* hydroxylated monoclinic ZrO2(-111), with 4.5 bridging OH per nm², surface Zr atom (bonded to 7 O, and to N of the adsorbate; 1.1 Å below the adsorbate-free surface's top heavy atom) beside the adsorbed product of the step O-H* + O-Hf(C5H5)(NMe2)2* → (O)2Hf(C5H5)(NMe2)* + HNMe2 (earlier: HfCp(NMe2)3 binds at O-H and loses NMe2 as HNMe2), coverage 0.75 per nm²: HSE06 ΔSCF on r²SCAN+rVV10 geometries (remark: its lab check passed, but had no case like this; its calibration, in a metal, may not carry over; the product may have lower forms; less sure for a transition metal in a compound) Zr 3d5/2 XPS binding energy referred to the vacuum level of the surface before adsorption and calibrated to a single measured peak 186.39 eV